Compound; Space group; System; Theory; Remark; Result
ZrN; Fm-3m; free-standing 2.29 nm thick (100) film, 10 atomic layers, 300 K, current along [001]; DFT (r2SCAN); not checked against measurements; "width-normalised ballistic conductance for a chemical potential shift of -0.2 eV 26.9 G₀/nm; width-normalised ballistic conductance for a chemical potential shift of -0.1 eV 27.6 G₀/nm; width-normalised ballistic conductance for a chemical potential shift of +0.1 eV 29.3 G₀/nm; width-normalised ballistic conductance for a chemical potential shift of +0.2 eV 29.2 G₀/nm"
polar orthorhombic (Pca21) ZrO2 with Sr on 6.25% of the cation sites and compensating vacancies on 3.12% of the O sites; -; clamped to the polar phase's (111) plane at -2% biaxial strain, in its own lowest orientation, one quasi-random Zr30Sr2O62 cell; r2SCAN+rVV10; not checked against measurements; energy relative to the polar o-phase (Pca2_1) film 0.0 meV per formula unit